DFT results

Compound & Symmetry & System & Functional & Remark & Result \\
\hline
GaSb & F-43m & recoiling Ga atom, bonded to 4 Sb, 144-atom cell at 0 K, kicked along [1 1 0.17], 28° from pointing at a bonded neighbour, on a line that passes 0.5 Å from the Ga atom 4.3 Å ahead, one trajectory after a recoil of 11.9 eV & r²SCAN & not checked against measurements & highest potential energy of any trajectory frame, referenced to the ideal crystal 9.91 eV \\
SiF$_{4}$ + SiCl$_{4}$ → SiClF$_{3}$ + SiCl$_{3}$F (gas-phase ligand exchange) & - & - & ωB97X-D3(BJ) & - & entropy of reaction at 298 K and 1 bar 23.8 J/(mol K); ΔZPVE from reactants to products -0.2 kJ mol⁻¹ \\
transition state of the gas-phase silylation Ni(CH2CHCH2)Cp + Si2Cl6 → Ni(SiCl3)Cp + SiCl3CH2CHCH2 & - & spin multiplicity 1, reaction step 1/2 & ωB97X-D3(BJ) & - & scissile Ni–C bond distance 2.04 Å; Mayer bond order for the nickel–carbon bond that undergoes cleavage in the reaction 1.86; scissile Si–Si bond distance 2.56 Å; Mayer index for the Si–Si bond that undergoes scission 0.61; Ni-Si internuclear distance for the bond formed in going from reactants to products 2.28 Å; Ni-Si MBO (bond formed on reaction) 0.61 \\
cubic Y2O3 & Ia-3 & Hf on Y's site next to a vacancy of O, charge 0, spin 1/2, on the Y site with 6 O at a mean 2.28 Å, about C1 symmetry & PBEsol on HSE06 geometries & - & summed spin population Σρ(Hf) 0.05 electrons; summed spin population Σρ(O) 0.34 electrons; summed spin population Σρ(Y) 0.61 electrons \\
bare TaN(100) in the cubic structure following hydrogen adsorption, 1.3 × 10¹⁴ cm⁻² H added & - & reaction 1/2 H2(g) → H(surface), 0.77 nm^2 surface supercell & rev-vdW-DF2//r²SCAN+rVV10 & not checked against measurements; the starting surface has a lower form & mean differential reaction energy over the range from zero to this coverage -0.34 eV \\
lone tungsten atom on copper (100) carrying 25% of a monolayer of oxygen & - & - & PBEsol & not checked against measurements; the adatom is metastable, as it's lower once it enters or rearranges the surface; it may sink or react before it hops; the added element's arrangement is assumed & surface migration energy by the hopping mechanism, easiest direction 0.418 eV \\
reaction Pt(MeCp)(CH3)3(g) + CH3CH2OH(g) → Pt(s) + cyclo[C(CH2)CHCHCHCH](g) + CH3CHO(g) + 3 CH4(g) & - & - & rev-vdW-DF2 & this method missed its lab check, putting depositions too far uphill & electronic reaction energy ΔE$_{r}$ -1.06 eV; Gibbs reaction energy at 200 °C, all gases at 1 bar each -3.18 eV; Gibbs reaction energy at 300 °C, all gases at 1 bar each -3.57 eV; Gibbs reaction energy at 400 °C, all gases at 1 bar each -3.95 eV \\
P-4m2 phase of Si$_{3}$Ge with tin substituted for 0.521% of its silicon atoms (1.9×10²⁰ dopants per cm³) & - & ordered alloy, neutral dopant supercell, mm2 site bonded to 2 Si and 2 Ge, cell not relaxed after doping (undoped r2SCAN lattice), no spin-orbit & LAK on r²SCAN geometries & the same calculation in HSE06 missed its lab check; another form is close in energy, and other methods may prefer it & computed dopant-induced band-gap change ΔE$_{g}$ between host-derived band edges -0.011 eV \\
θ-CuAl$_{2}$ (112)[1$\bar{1}$0] symmetric tilt grain boundary with S replacing Cu & - & 1.21 at/nm² of solute & RPBE & not checked against measurements; may include another fault beside the boundary; a lower structure may exist & segregation energy relative to the equivalent site in bulk CuAl$_{2}$ (negative if bound), most stable site -0.90 eV \\
amorphous ternary oxide containing indium and gallium in a mole ratio of 2 to 1 & - & O atom (bonded to 2 In and 2 Ga; 3.29 Å from the defect) at an O vacancy (charge 0; the missing O was bonded to 3 In; nearest metals In at 1.7 Å, In at 2.0 Å, In at 2.2 Å, In at 3.2 Å and In at 3.3 Å) & r²SCAN & not checked against measurements; a learned potential made the glass; with the core hole its sign may differ & O 1s BE shift (initial state only) vs. mean O BE of the defect-free film 0.34 eV; initial-state chemical shift of the O 1s XPS binding energy from the same atom's defect-free value 0.07 eV \\
IrCp adsorbed on Ir(111) precovered with 3.9 N per nm² & - & cell cross-section 1.03 nm^2 & r²SCAN+rVV10//rev-vdW-DF2 & the same calculation in rev-vdW-DF2 missed its lab check on clean surfaces & formation energy relative to Ir(s), CH$_{4}$(g) and H$_{2}$(g) 5.53 eV; shift in adsorption energy vs. the clean surface (positive if weaker) 0.12 eV \\
monoclinic HfO$_{2}$ & - & S$_{O}$-Y$_{Hf}$ associate, charge +1, on the O site with 3 Hf at 2.04 to 2.14 Å, atom: Y with 6 O at 2.12 to 2.32 Å and 1 S at 2.71 Å, part of the defect & r²SCAN & - & ground-state Bader charge of Y 2.20 e \\
bare Co(0001) slab & - & surface Co atom (bonded to 9 Co, and to Al of the adsorbate; level with the adsorbate-free surface's top heavy atom; one of 3 alike) beside the adsorbed product of the step AlMe* → Al* + Me* (earlier: AlMe3 monomer dissociates at its bond to Me, then the fragment gives Me to the face), adsorbed at an areal density of 1.19/nm² & r²SCAN ΔSCF on r²SCAN+rVV10 geometries & its lab check passed, but had no case like this; the product may have lower forms; about the mean of a spin-split line & Co 2p3/2 chemical shift referenced to the substrate's own Co 2p3/2 line -0.02 eV; initial-state Co 2p3/2 chemical shift referenced to the substrate signal -0.12 eV; final-state term of ΔE$_{B}$(Co 2p3/2) relative to the substrate peak 0.10 eV \\
CaMgSi$_{2}$O$_{6}$ glass & - & one H2O molecule & r²SCAN on r²SCAN+rVV10 geometries & not checked against measurements; a learned potential made the glass; for the intact gas, which may also react with the glass; in some cells the gas reacts beyond the saddle, or a lower path may be missing, or one of the path's saddles is unconfirmed, so the barrier may be too low & energy barrier for permeation from the gas phase to the highest saddle point on the most favourable path through the glass, median across 5 simulation cells 0.52 eV; activation energy for diffusion, from the most stable site to the top of the easiest path through the glass (median of 5 cells) 1.72 eV \\
amorphous In-Ga-Zn oxide (In:Ga:Zn = 1:2:1) & - & O atom (bonded to 1 In, 2 Ga and 1 Zn; 2.62 Å from the defect) at an O vacancy with two H 2.2 and 4.7 Å away (charge +2; as one H on metal and a hydroxyl; the missing O was bonded to 2 In, 1 Ga and 1 Zn; the metals nearest to the vacant site are Zn at 2.0 Å, Ga at 2.1 Å, In at 2.5 Å, In at 2.9 Å and Ga at 3.2 Å) & r²SCAN & such values missed their lab check; a learned potential made the glass & ¹⁷O quadrupolar coupling constant C_Q 2.96 MHz; η (EFG) 0.82 \\
reaction Zr(CH3CH(CH2)CH3)Cp2Cl* + H* → ZrCp2Cl* + CH3CH(CH3)CH3* on Al-terminated D023-ZrAl3(110) & - & - & rev-vdW-DF2 & the saddle is only one stage's, and another may be higher; DFT didn't follow the whole path & transition-state Zr–C bond length for the bond being broken 2.46 Å; transition-state C–H distance for the bond being formed 1.53 Å; magnitude of the TS imaginary frequency with the slab atoms held fixed 1278 1/cm; q$_{Bader}$(ads) at the TS -0.51 e; ΔE$_{ZPE}$‡ for the forward reaction -0.04 eV \\
Al$_{3}$O$_{3}$N glass & - & reaction Al-N + NH3 → Al-NH2 + H-N of one molecule with one Al-N bond, at one 2.04 Å Al–N bond selected for a low transition-state energy, attacked Al coordinated by 1 O and 3 N, leaving N by 4 Al at 107°, 110° and 112° to that bond & r²SCAN+rVV10 & this method missed its lab check on reaction energies; a learned potential made the glass; other bonds change too; the search is unsure in glasses with a metal & net reaction energy E$_{rxn}$ (reference: molecule in vacuum and empty glass matrix, negative values favorable) 0.09 eV \\
ordered Hf$_{0.5}$Zr$_{0.5}$O$_{2}$ & Pc & W$_{Hf}$-V$_{Zr}$ associate, polar orthorhombic phase, Hf and Zr in alternate (001) planes, charge -3, spin 1/2, about C1 symmetry, nucleus: Zr with 7 O at 2.04 to 2.25 Å, 3.47 Å from the atom with the most spin & r²SCAN on HSE06 geometries & hardly checked against measurements for such a metal; the isotropic part lacks core polarization; in a test radical the isotropic part was over 25% off the all-electron value & anisotropic component (A∥ − A$_{iso}$)/2 of the ⁹¹Zr hyperfine tensor -0.62 MHz \\
wurtzite GaN & P63mc & vacancy of Ga next to interstitial F, net spin 0 μB at charge -2 and 1 μB at charge -3 & HISS & a lower electronic state was found; one charge is never the lowest (negative U); one vibration describes it poorly; from an extrapolated curve; such values missed their lab check & Huang–Rhys factor in charge state -3, starting from the geometry of charge state -2 140 \\
amorphous ternary oxide containing indium and zinc in a mole ratio of 1 to 2 & - & In atom (bonded to 5 O at 2.10 to 2.33 Å), undefected host, quenched structure no. 5 & r²SCAN & such values missed their lab check, which had only other elements; a learned potential made the glass & nuclear quadrupole interaction constant C_Q(¹¹⁵In) -131 MHz; η (EFG) 0.73 \\
SiO$_{2}$ α-quartz (0001) with 9.7 Q2 silanols per nm², subsequently modified by adding 0.7 HF per nm² & - & recoil ejection of H2O from the surface, non-covalently held H$_{2}$O, kicked as one body along the outward normal with 0.7894 eV, O depth 0.68 Å from the topmost atom, 1.44 nm² cell, 0 K, one trajectory & r²SCAN molecular dynamics & may be off, as the trajectory didn't conserve energy well & height gain of the H$_{2}$O after 17.8 fs 0.51 Å; height gain of the H$_{2}$O after 37.3 fs 1.00 Å; height gain of the H$_{2}$O after 61.3 fs 1.52 Å; height gain of the H$_{2}$O after 88.3 fs 2.01 Å \\
bixbyite In$_{2}$O$_{3}$ & Ia$\bar{3}$ & C$_{O}$-Ga$_{In}$ associate, charge +2, C1 symmetry, local vibrational mode: the 3rd highest of 3 found about its light atoms, mainly a stretch of Ga-C & r²SCAN & its lab check passed, but had no case like this & harmonic isotope shift ν(¹³C) − ν(¹²C) for substitution of the defect C atom -8.8 1/cm \\
diamond (C) & - & Be$_{C}$-Be$_{C}$ associate, charge 0, spin 1, about C3v symmetry, nucleus: C with 4 C at 1.51 to 1.55 Å, 1.51 Å from the atom with the most spin, mean of 3 alike & HSE06 & - & principal ¹³C hyperfine coupling constant of smallest magnitude -4.26 MHz; A(¹³C) principal value (second largest in magnitude) -6.36 MHz; largest-magnitude principal value of the ¹³C hyperfine tensor -6.57 MHz; part of the ¹³C hyperfine constant a$_{iso}$ due to core-electron spin polarization 0.15 MHz \\
zinc-blende ZnS & F-43m & Sc on Zn's site, charge +1 & r²SCAN & such values missed their lab check, which had only other elements & initial-state E$_{B}$(defective) − E$_{B}$(pristine) for S 2p, averaged over 4 atoms 2.4 Å from the defect center 0.46 eV; initial-state E$_{B}$(defective) − E$_{B}$(pristine) for Zn 2p, averaged over 11 atoms 3.9 Å from the defect center 0.45 eV \\